First-principles data

G0W0@ωB97X-D3(BJ)//ωB97X-D3(BJ) predicts that gaseous TiCl2(OH) (name: dichloro(hydroxo)titanium) (remark: not checked against measurements) has a binding energy of occupied level 7 counted down from the HOMO, degenerate levels counted once of 13.2 eV, a binding energy of occupied level 8 counted down from the HOMO, degenerate levels counted once of 13.4 eV, a binding energy of occupied level 9 counted down from the HOMO, degenerate levels counted once of 18.0 eV, a binding energy of occupied level 10 counted down from the HOMO, degenerate levels counted once of 24.3 eV and a binding energy of occupied level 11 counted down from the HOMO, degenerate levels counted once of 31.2 eV.
G0W0@ωB97X-D3(BJ)//ωB97X-D3(BJ) predicts that gaseous B(CF3)Cl2 (name: dichloro(trifluoromethyl)borane) has a binding energy of occupied level 7 counted down from the HOMO, degenerate levels counted once of 15.6 eV, a binding energy of occupied level 8 counted down from the HOMO, degenerate levels counted once of 16.0 eV, a binding energy of occupied level 9 counted down from the HOMO, degenerate levels counted once of 16.1 eV, a binding energy of occupied level 10 counted down from the HOMO, degenerate levels counted once of 17.0 eV and a binding energy of occupied level 11 counted down from the HOMO, degenerate levels counted once of 17.5 eV.
G0W0@ωB97X-D3(BJ)//ωB97X-D3(BJ) predicts that gaseous Ta(NtBu)(NMe2)2 (name: (tert-butylimido)bis(dimethylamido)tantalum) (remark: not checked against measurements) has a binding energy of occupied level 7 counted down from the HOMO, degenerate levels counted once of 11.8 eV, a binding energy of occupied level 8 counted down from the HOMO, degenerate levels counted once of 12.1 eV, a binding energy of occupied level 9 counted down from the HOMO, degenerate levels counted once of 12.7 eV, a binding energy of occupied level 10 counted down from the HOMO, degenerate levels counted once of 12.9 eV, a binding energy of occupied level 11 counted down from the HOMO, degenerate levels counted once of 13.2 eV and a binding energy of occupied level 12 counted down from the HOMO, degenerate levels counted once of 13.5 eV.
G0W0@ωB97X-D3(BJ)//ωB97X-D3(BJ) predicts that gaseous n-C3F7I (name: heptafluoro-1-iodopropane) has a binding energy of occupied level 7 counted down from the HOMO, degenerate levels counted once of 17.0 eV, a binding energy of occupied level 8 counted down from the HOMO, degenerate levels counted once of 17.6 eV, a binding energy of occupied level 9 counted down from the HOMO, degenerate levels counted once of 17.9 eV, a binding energy of occupied level 10 counted down from the HOMO, degenerate levels counted once of 18.6 eV and a binding energy of occupied level 11 counted down from the HOMO, degenerate levels counted once of 19.7 eV.
G0W0@ωB97X-D3(BJ)//ωB97X-D3(BJ) predicts that gaseous CH2=CMeCOOMe (name: methyl methacrylate) has a binding energy of occupied level 7 counted down from the HOMO, degenerate levels counted once of 13.9 eV, a binding energy of occupied level 8 counted down from the HOMO, degenerate levels counted once of 14.9 eV, a binding energy of occupied level 9 counted down from the HOMO, degenerate levels counted once of 15.0 eV, a binding energy of occupied level 10 counted down from the HOMO, degenerate levels counted once of 15.4 eV, a binding energy of occupied level 11 counted down from the HOMO, degenerate levels counted once of 16.4 eV and a binding energy of occupied level 12 counted down from the HOMO, degenerate levels counted once of 16.6 eV.
G0W0@ωB97X-D3(BJ)//ωB97X-D3(BJ) gives gaseous TaMe2 (name: dimethyltantalum) (remark: not checked against measurements) a binding energy of occupied level 7 counted down from the HOMO, degenerate levels counted once of 14.3 eV and a binding energy of occupied level 8 counted down from the HOMO, degenerate levels counted once of 21.8 eV.
G0W0@ωB97X-D3(BJ)//ωB97X-D3(BJ) gives gaseous RuCl4 (name: ruthenium tetrachloride) (remark: not checked against measurements; a ground state's spin is unsure) a binding energy of occupied level 7 counted down from the HOMO, degenerate levels counted once of 25.4 eV and a binding energy of occupied level 8 counted down from the HOMO, degenerate levels counted once of 25.6 eV.
G0W0@ωB97X-D3(BJ)//ωB97X-D3(BJ) gives gaseous VCpF (name: (cyclopentadienyl)fluorovanadium) (remark: not checked against measurements) a binding energy of occupied level 7 counted down from the HOMO, degenerate levels counted once of 13.6 eV, a binding energy of occupied level 8 counted down from the HOMO, degenerate levels counted once of 14.0 eV, a binding energy of occupied level 9 counted down from the HOMO, degenerate levels counted once of 14.3 eV, a binding energy of occupied level 10 counted down from the HOMO, degenerate levels counted once of 14.3 eV, a binding energy of occupied level 11 counted down from the HOMO, degenerate levels counted once of 18.1 eV and a binding energy of occupied level 12 counted down from the HOMO, degenerate levels counted once of 18.5 eV.
G0W0@ωB97X-D3(BJ)//ωB97X-D3(BJ) gives gaseous WF(OH) (name: fluoro(hydroxo)tungsten) (remark: not checked against measurements; a ground state's spin is unsure) a binding energy of occupied level 7 counted down from the HOMO, degenerate levels counted once of 19.5 eV, a binding energy of occupied level 8 counted down from the HOMO, degenerate levels counted once of 31.8 eV and a binding energy of occupied level 9 counted down from the HOMO, degenerate levels counted once of 36.2 eV.
G0W0@ωB97X-D3(BJ)//ωB97X-D3(BJ) predicts that gaseous OBr2 (name: oxygen dibromide) has a binding energy of occupied level 7 counted down from the HOMO, degenerate levels counted once of 16.4 eV.
G0W0@ωB97X-D3(BJ)//ωB97X-D3(BJ) gives gaseous Co(NMe2)2 (name: bis(dimethylamido)cobalt) (remark: not checked against measurements) a binding energy of occupied level 7 counted down from the HOMO, degenerate levels counted once of 9.8 eV, a binding energy of occupied level 8 counted down from the HOMO, degenerate levels counted once of 10.6 eV, a binding energy of occupied level 9 counted down from the HOMO, degenerate levels counted once of 10.8 eV, a binding energy of occupied level 10 counted down from the HOMO, degenerate levels counted once of 11.2 eV, a binding energy of occupied level 11 counted down from the HOMO, degenerate levels counted once of 12.0 eV and a binding energy of occupied level 12 counted down from the HOMO, degenerate levels counted once of 12.2 eV.
G0W0@ωB97X-D3(BJ)//ωB97X-D3(BJ) predicts that gaseous BEt2 (name: diethylboron) (remark: not checked against measurements) has a binding energy of occupied level 7 counted down from the HOMO, degenerate levels counted once of 14.9 eV, a binding energy of occupied level 8 counted down from the HOMO, degenerate levels counted once of 15.2 eV, a binding energy of occupied level 9 counted down from the HOMO, degenerate levels counted once of 15.4 eV, a binding energy of occupied level 10 counted down from the HOMO, degenerate levels counted once of 15.5 eV, a binding energy of occupied level 11 counted down from the HOMO, degenerate levels counted once of 15.8 eV and a binding energy of occupied level 12 counted down from the HOMO, degenerate levels counted once of 20.2 eV.
G0W0@ωB97X-D3(BJ)//ωB97X-D3(BJ) gives gaseous SeH (name: selenium monohydride) (remark: not checked against measurements) a binding energy of occupied level 7 counted down from the HOMO, degenerate levels counted once of 23.2 eV.
G0W0@ωB97X-D3(BJ)//ωB97X-D3(BJ) predicts that gaseous HfI(NMe2) (name: (dimethylamido)iodohafnium) (remark: not checked against measurements) has a binding energy of occupied level 7 counted down from the HOMO, degenerate levels counted once of 14.4 eV, a binding energy of occupied level 8 counted down from the HOMO, degenerate levels counted once of 15.6 eV, a binding energy of occupied level 9 counted down from the HOMO, degenerate levels counted once of 16.2 eV, a binding energy of occupied level 10 counted down from the HOMO, degenerate levels counted once of 20.4 eV, a binding energy of occupied level 11 counted down from the HOMO, degenerate levels counted once of 20.4 eV and a binding energy of occupied level 12 counted down from the HOMO, degenerate levels counted once of 23.4 eV.
G0W0@ωB97X-D3(BJ)//ωB97X-D3(BJ) predicts that gaseous InMeCl (name: chloro(methyl)indium) (remark: not checked against measurements) has a binding energy of occupied level 7 counted down from the HOMO, degenerate levels counted once of 13.7 eV, a binding energy of occupied level 8 counted down from the HOMO, degenerate levels counted once of 14.6 eV, a binding energy of occupied level 9 counted down from the HOMO, degenerate levels counted once of 22.2 eV, a binding energy of occupied level 10 counted down from the HOMO, degenerate levels counted once of 23.5 eV, a binding energy of occupied level 11 counted down from the HOMO, degenerate levels counted once of 24.9 eV and a binding energy of occupied level 12 counted down from the HOMO, degenerate levels counted once of 24.9 eV.
G0W0@ωB97X-D3(BJ)//ωB97X-D3(BJ) predicts that gaseous SiMe2(NH2) (name: amidodimethylsilicon) (remark: not checked against measurements) has a binding energy of occupied level 7 counted down from the HOMO, degenerate levels counted once of 12.7 eV, a binding energy of occupied level 8 counted down from the HOMO, degenerate levels counted once of 13.9 eV, a binding energy of occupied level 9 counted down from the HOMO, degenerate levels counted once of 14.4 eV, a binding energy of occupied level 10 counted down from the HOMO, degenerate levels counted once of 16.5 eV, a binding energy of occupied level 11 counted down from the HOMO, degenerate levels counted once of 16.7 eV and a binding energy of occupied level 12 counted down from the HOMO, degenerate levels counted once of 22.2 eV.